Calculated properties

formula & space group & system & method & remark & result \\
\hline
AuIn₂SbSn₂ & R3̄m, no. 166 & - & HSE06 & - & calculated band gap 0.0 eV \\
CoHf₃TaZr & Imm2, no. 44 & - & HSE06 & - & magnetic moment 0.2 μB per atom \\
Be₂Se₃Zn(010) slab & Cc, no. 9 & 5.6 Å film & r²SCAN & - & surface energy 0.5 J/m² \\
As₂MgPd₇Te₂ & I4/mmm, no. 139 & point defect Si_As, 1 in 4 & TM & doubtful: it includes the strain energy of another functional's geometry & substitution energy 0.1 eV \\
Ir₂MoRu₄W & Amm2, no. 38 & point defect Mo_Ir (q = 0), 32-atom cell & r²SCAN & - & density of states within about 0.4 eV of the Fermi level 0.722 states/eV per atom \\
GeSi₂Sn₃ & Cm, no. 8 & point defect Pb_Sn (site 2 of 6), 1 in 18 & r²SCAN & - & calculated gap between filled and empty levels 0.197 eV; calculated widest gap near the Fermi level 0.202 eV \\
Ni2AuSn2 & P3m1 & - & r²SCAN & - & density of states within about 0.4 eV of the Fermi level 0.370 states/eV per atom \\
Ca₂Ga₃InZn₄ & C222, no. 21 & point defect Li_Zn (site 1 of 3), 1 in 12 & r²SCAN & - & density of states within about 0.4 eV of the Fermi level 0.339 states/eV per atom \\